DFT results

low-density non-crystalline InGaZnO4 (mass density 5.53 g/cm³), Zn atom (bonded to 4 O at 1.86 to 2.06 Å), defect-free, quenched sample 3 by HSE06 on r²SCAN geometries (remark: such values missed their lab check; a learned potential made the glass) → ⁶⁷Zn quadrupolar coupling constant C_Q -29.2 MHz
amorphous In-Ga-Zn oxide (In:Ga:Zn = 1:3:6), Zn atom (bonded to 4 O; 2.85 Å from the defect) at interstitial H (charge +1; as a hydroxyl; nearest metals Zn at 2.4 Å, Ga at 2.5 Å, Zn at 2.6 Å, Zn at 2.8 Å and Zn at 2.9 Å) by LAK on r²SCAN geometries (remark: such values missed their lab check; a learned potential made the glass) → ⁶⁷Zn quadrupolar coupling constant C_Q 30.4 MHz
amorphous oxide with a metal composition of In:Ga:Zn = 1:1:2, Zn atom (bonded to 4 O at 1.93 to 2.11 Å) (the higher in coupling of 2 such), defect-free, quenched sample 4 by r²SCAN with semicore states (remark: such values missed their lab check; a learned potential made the glass; the sign means little, as η is near 1) → ⁶⁷Zn quadrupolar coupling constant C_Q -18.4 MHz
amorphous Ga-Zn oxide (Ga:Zn = 1:2), Zn atom (bonded to 4 O at 1.92 to 2.09 Å), defect-free, quenched sample 2 by r²SCAN (remark: such values missed their lab check; a learned potential made the glass) → ⁶⁷Zn quadrupolar coupling constant C_Q 22.2 MHz, electric-field-gradient (EFG) asymmetry η 0.74
amorphous oxide with a metal composition of In:Ga:Zn = 1:1:4, Zn atom (with a share of the trapped electrons; neighbours O at 1.91, 2.01 and 2.04 Å; nearest metal Ga at 2.50 Å; 3.28 Å from the defect) at interstitial H (charge -1; as a hydroxyl; nearest metals Zn at 2.5 Å, Zn at 2.5 Å, Zn at 2.5 Å, Zn at 2.6 Å and Zn at 3.1 Å) by r²SCAN (remark: such values missed their lab check; a learned potential made the glass; metals trap two of the electrons, and in HSE06 such forms are almost never as stable as charge +1; the sign means little, as η is near 1) → ⁶⁷Zn quadrupolar coupling constant C_Q -11.3 MHz, electric-field-gradient (EFG) asymmetry η 0.89
amorphous oxide with a metal composition of In:Ga:Zn = 3:1:2, Zn atom (bonded to 4 O; 2.05 Å from the defect) at an O vacancy (charge 0; the missing O was bonded to 2 In, 1 Ga and 1 Zn; nearest metals Ga at 1.5 Å, In at 1.9 Å, Zn at 2.0 Å, In at 2.6 Å and Ga at 3.0 Å) by LAK on r²SCAN geometries (remark: such values missed their lab check; a learned potential made the glass) → ⁶⁷Zn quadrupolar coupling constant C_Q 28.7 MHz
amorphous oxide with a metal composition of In:Ga:Zn = 2:1:2, Zn atom (bonded to 3 O and 1 H; to 4 O without the defect; 1.66 Å from the defect) at an O vacancy holding one H (charge -1; as H on metal; the missing O was bonded to 1 In, 1 Ga and 1 Zn; nearest metals Ga at 1.8 Å, Zn at 2.0 Å, In at 2.5 Å, Zn at 3.0 Å and Zn at 3.3 Å) by HSE06 on r²SCAN geometries (remark: such values missed their lab check; a learned potential made the glass; it may ionize in a larger cell; metals trap two of the electrons, and in HSE06 such forms are almost never as stable as charge +1; includes a lasting rearrangement of the glass) → ⁶⁷Zn quadrupolar coupling constant C_Q -19.8 MHz
amorphous In-Ga-Zn oxide (In:Ga:Zn = 5:1:6), Zn atom (bonded to 4 O; 3.93 Å from the defect) at an O vacancy (charge 0; the missing O was bonded to 1 In, 1 Ga and 1 Zn; nearest metals Ga at 1.5 Å, Zn at 1.7 Å, In at 2.4 Å, Zn at 3.2 Å and In at 3.7 Å) by r²SCAN (remark: such values missed their lab check; a learned potential made the glass) → ⁶⁷Zn quadrupolar coupling constant C_Q 34.5 MHz, electric-field-gradient (EFG) asymmetry η 0.44
amorphous In-Zn oxide (In:Zn = 1:3), Zn atom (bonded to 4 O; 3.44 Å from the defect) at an O vacancy holding one H (charge -1; as H on metal; the missing O was bonded to 2 In and 2 Zn; nearest metals Zn at 1.8 Å, In at 2.0 Å, In at 2.3 Å, Zn at 2.4 Å and Zn at 3.3 Å) by r²SCAN (remark: such values missed their lab check; a learned potential made the glass; it may ionize in a larger cell; metals trap two of the electrons, and in HSE06 such forms are almost never as stable as charge +1) → ⁶⁷Zn quadrupolar coupling constant C_Q -16.7 MHz, electric-field-gradient (EFG) asymmetry η 0.38
amorphous oxide with a metal composition of In:Ga:Zn = 2:1:1, Zn atom (bonded to 4 O; 3.56 Å from the defect) at an O vacancy (charge +2; the missing O was bonded to 2 In and 2 Ga; nearest metals In at 2.2 Å, In at 2.5 Å, Ga at 2.5 Å, Ga at 2.6 Å and In at 3.0 Å) by HSE06 on r²SCAN geometries (remark: such values missed their lab check; a learned potential made the glass; includes a lasting rearrangement of the glass) → ⁶⁷Zn quadrupolar coupling constant C_Q 14.4 MHz
a-GaZnO (Ga:Zn = 1:5), Zn atom (bonded to 4 O; 3.77 Å from the defect) (the higher in coupling of 2 such) at an O vacancy (charge 0; the missing O was bonded to 4 Zn; nearest metals Zn at 1.6 Å, Zn at 1.7 Å, Zn at 1.7 Å, Zn at 1.9 Å and Zn at 3.7 Å) by r²SCAN (remark: such values missed their lab check; a learned potential made the glass; the sign means little, as η is near 1) → ⁶⁷Zn quadrupolar coupling constant C_Q -24.9 MHz, electric-field-gradient (EFG) asymmetry η 0.98
amorphous oxide with a metal composition of In:Ga:Zn = 1:3:2, Zn atom (bonded to 4 O at 1.95 to 1.99 Å), defect-free, quenched sample 2 by LAK on r²SCAN geometries (remark: such values missed their lab check; a learned potential made the glass; the sign means little, as η is near 1) → ⁶⁷Zn quadrupolar coupling constant C_Q 10.2 MHz
amorphous In-Ga-Zn oxide (In:Ga:Zn = 4:2:3), Zn atom (bonded to 4 O at 1.89 to 2.07 Å), defect-free, quenched sample 3 by r²SCAN (remark: such values missed their lab check; a learned potential made the glass) → ⁶⁷Zn quadrupolar coupling constant C_Q -21.7 MHz, electric-field-gradient (EFG) asymmetry η 0.85
a-InZnO (In:Zn = 1:1), Zn atom (bonded to 4 O at 1.87 to 2.34 Å), defect-free, quenched sample 1 by r²SCAN with semicore states (remark: such values missed their lab check; a learned potential made the glass) → ⁶⁷Zn quadrupolar coupling constant C_Q 48.1 MHz
amorphous oxide with a metal composition of In:Ga:Zn = 2:1:3, Zn atom (bonded to 5 O at 1.99 to 2.20 Å), defect-free, quenched sample 2 by r²SCAN with semicore states (remark: such values missed their lab check; a learned potential made the glass) → ⁶⁷Zn quadrupolar coupling constant C_Q 17.4 MHz
amorphous In-Ga-Zn oxide (In:Ga:Zn = 3:1:1), Zn atom (bonded to 5 O at 2.03 to 2.15 Å), defect-free, quenched sample 1 by HSE06 on r²SCAN geometries (remark: such values missed their lab check; a learned potential made the glass) → ⁶⁷Zn quadrupolar coupling constant C_Q 18.3 MHz